First-principles data

With rev-vdW-DF2, we obtain for W substituting for one Ti atom 1.0 Å beneath the Si-terminated (021) surface of C49-TiSi₂ (setting with a < c < b) (remark: this method missed its lab check on pure metals; the real surface would probably be partly covered by its own adatoms) a substitution energy (W taken from solid W, Ti returned to solid Ti) of 1.18 eV and a segregation energy (from the like site 4.5 Å deep, negative if this site is favored) of -0.37 eV. With RPBE on rescaled rev-vdW-DF2 geometries, we obtain for Mg substituting for one Mo atom at a depth of 1.7 Å in Si-terminated hexagonal MoSi₂(10-11) (Mg displaced from the lattice site after relaxation) (remark: the same calculation in rev-vdW-DF2 missed its lab check on pure metals) a substitution energy (Mg taken from solid Mg, Mo returned to solid Mo) of 1.48 eV and a segregation energy (from the like site 4.6 Å deep, negative if this site is favored) of -1.17 eV. Calculations on W in place of one Ta atom 0.6 Å below the N-terminated ε-TaN(10-11) surface with rev-vdW-DF2 (remark: this method missed its lab check on pure metals) yield a substitution energy (W taken from solid W, Ta returned to solid Ta) of 1.53 eV and a segregation energy (from the like site 3.7 Å deep, negative if this site is favored) of -0.66 eV. Calculations on a substitutional Zr atom in the top layer of Cu(100) with r2SCAN+rVV10 on rescaled rev-vdW-DF2 geometries (remark: the same calculation in rev-vdW-DF2 missed its lab check on pure metals) yield a substitution energy (Zr taken from solid Zr, Cu returned to solid Cu) of 0.26 eV and a segregation energy (from the like site 5.4 Å deep, negative if this site is favored) of -0.26 eV. Calculations on W in place of one Si atom in the top plane of the Si/Ti-terminated TiSi(210) surface (axes b < c < a) with RPBE on rescaled rev-vdW-DF2 geometries (remark: the same calculation in rev-vdW-DF2 missed its lab check on pure metals) yield a substitution energy (W taken from solid W, Si returned to solid Si) of 3.38 eV and a segregation energy (from the like site 5.0 Å deep, negative if this site is favored) of 0.26 eV. With r2SCAN+rVV10 on rescaled rev-vdW-DF2 geometries, we obtain for the H_Ru defect 2.1 Å beneath the Al/Ru-terminated (110) surface of RuAl (H off-centre in the vacancy, vacancy formation energy included) (remark: the same calculation in rev-vdW-DF2 missed its lab check on pure metals; the slab may have a lower magnetic state) a substitution energy (H taken from gaseous ½ H2, Ru returned to solid Ru) of 1.24 eV and a segregation energy (from the like site 4.2 Å deep, negative if this site is favored) of -0.47 eV. Calculations on substitutional Zn on the Zr site in amorphous Ru₅₀Zr₅₀ (average over sites) with r2SCAN meta-GGA (remark: not checked against measurements; a learned potential made the glass; only 1 site gave a value) yield a substitution energy (against bulk Zn and bulk Zr) of 1.19 eV. With r2SCAN+rVV10 on rescaled rev-vdW-DF2 geometries, we obtain for the H_Si defect 1.6 Å beneath the Ni/Si-terminated (010) surface of NiSi (axes b < a < c, H sits at the side of the vacancy, whose formation is included) (remark: the same calculation in rev-vdW-DF2 missed its lab check on pure metals; metastable, as a structure with a displaced host atom lies lower) a substitution energy (H taken from gaseous ½ H2, Si returned to solid Si) of 1.45 eV and a segregation energy (from the like site 5.0 Å deep, negative if this site is favored) of -0.07 eV. With BEEF-vdW on rescaled rev-vdW-DF2 geometries, we obtain for one Nb atom filling a single Si vacancy 5.1 Å beneath the Si/Ti-terminated (0001) facet of Ti₅Si₃ (remark: the same calculation in rev-vdW-DF2 missed its lab check on pure metals) a substitution energy (Nb taken from solid Nb, Si returned to solid Si) of 3.37 eV. Calculations on palladium incorporated at one Si lattice site 1.9 Å beneath the NbSi₂(10-12) surface (Si-terminated) with r2SCAN+rVV10 on rescaled rev-vdW-DF2 geometries (remark: the same calculation in rev-vdW-DF2 missed its lab check on pure metals) yield a substitution energy (Pd taken from solid Pd, Si returned to solid Si) of 1.29 eV and a segregation energy (from the like site 4.1 Å deep, negative if this site is favored) of -0.27 eV. Calculations on substitutional K on the Ti site in amorphous TiN (average over sites) with r2SCAN meta-GGA (remark: not checked against measurements; a learned potential made the glass) yield a substitution energy (against bulk K and bulk Ti) of 4.07 eV. Calculations on Si on one Ti site 2.2 Å below the TiN(100) surface with r2SCAN+rVV10 on rescaled rev-vdW-DF2 geometries (remark: the same calculation in rev-vdW-DF2 missed its lab check on pure metals; run without spin, though it may be magnetic) yield a substitution energy (Si taken from solid Si, Ti returned to solid Ti) of 4.26 eV. Calculations on a substitutional Co atom in the top layer of Ru(10-10) with r2SCAN+rVV10 on rescaled rev-vdW-DF2 geometries (remark: the same calculation in rev-vdW-DF2 missed its lab check on pure metals; its moment differs between functionals, so its structure may too) yield a substitution energy (Co taken from ferromagnetic solid Co, Ru returned to solid Ru) of -0.32 eV. Calculations on substitutional Ta on the Pd site in amorphous Pd₈₀Si₂₀ (average over sites) with RPBE on r2SCAN geometries (remark: not checked against measurements; a learned potential made the glass) yield a substitution energy (against bulk Ta and bulk Pd) of -0.04 eV. Calculations on substitutional Sn at a lattice site 5.2 Å below the ferromagnetic Ni(100) surface with RPBE on rescaled rev-vdW-DF2 geometries (remark: the same calculation in rev-vdW-DF2 missed its lab check on pure metals) yield a substitution energy (Sn taken from solid α-Sn, Ni returned to ferromagnetic solid Ni) of -0.05 eV. Calculations on iridium incorporated at one Si lattice site 4.6 Å beneath the NiSi₂(111) surface (Si-terminated) with r2SCAN+rVV10 on rescaled rev-vdW-DF2 geometries (remark: the same calculation in rev-vdW-DF2 missed its lab check on pure metals) yield a substitution energy (Ir taken from solid Ir, Si returned to solid Si) of 0.07 eV. Calculations on Al in place of one W atom in the top plane of the W(100) surface with r2SCAN+rVV10 on rescaled rev-vdW-DF2 geometries (remark: the same calculation in rev-vdW-DF2 missed its lab check on pure metals) yield a substitution energy (Al taken from solid Al, W returned to solid W) of -1.39 eV and a segregation energy (from the like site 4.6 Å deep, negative if this site is favored) of -1.85 eV. With RPBE on rescaled rev-vdW-DF2 geometries, we obtain for the Ir_Si defect 0.6 Å beneath the Co/Si-terminated (100) surface of CoSi (remark: the same calculation in rev-vdW-DF2 missed its lab check on pure metals; the clean slab may be magnetic) a substitution energy (Ir taken from solid Ir, Si returned to solid Si) of 1.76 eV. With RPBE on rescaled rev-vdW-DF2 geometries, we obtain for nickel incorporated at one Al lattice site 5.7 Å beneath the NiAl(100) surface (Al-terminated) (remark: the same calculation in rev-vdW-DF2 missed its lab check on pure metals; the clean slab may be magnetic) a substitution energy (Ni taken from ferromagnetic solid Ni, Al returned to solid Al) of 1.04 eV. With BEEF-vdW on rescaled rev-vdW-DF2 geometries, we obtain for niobium incorporated at one Si lattice site 3.2 Å beneath the Mo₃Si(110) surface (Si-terminated) (remark: the same calculation in rev-vdW-DF2 missed its lab check on pure metals) a substitution energy (Nb taken from solid Nb, Si returned to solid Si) of 1.95 eV. With r2SCAN+rVV10 on rescaled rev-vdW-DF2 geometries, we obtain for H in place of one Si atom in the top plane of the Co/Si-terminated CoSi2(110) surface (H sits at the side of the vacancy, whose formation is included) (remark: the same calculation in rev-vdW-DF2 missed its lab check on pure metals; metastable, as the impurity lies lower away from the site) a substitution energy (H taken from gaseous ½ H2, Si returned to solid Si) of 1.26 eV and a segregation energy (from the like site 3.8 Å deep, negative if this site is favored) of -0.94 eV. With PBEsol on r2SCAN geometries, we obtain for substitutional La on the Zr site in amorphous Ni₅₀Zr₅₀ (average over sites) (remark: not checked against measurements; a learned potential made the glass; only 2 sites gave a value) a substitution energy (against bulk La and bulk Zr) of 0.82 eV. Calculations on the ZrSi₂(021) slab with one H atom substituted at the Zr site 1.1 Å below its Si-terminated surface (axes c < a < b, H sits at the side of the vacancy, whose formation is included) with rev-vdW-DF2 (remark: this method missed its lab check on pure metals; metastable, as the impurity lies lower away from the site) yield a substitution energy (H taken from gaseous ½ H2, Zr returned to solid Zr) of 3.94 eV and a segregation energy (from the like site 4.6 Å deep, negative if this site is favored) of -0.53 eV. Calculations on Bi on Ti's site in amorphous Ru50Ti50 (mean over sites) with RPBE on r2SCAN geometries (remark: not checked against measurements; a learned potential made the glass; only 1 site gave a value) yield a substitution energy (against bulk Bi and bulk Ti) of 1.95 eV.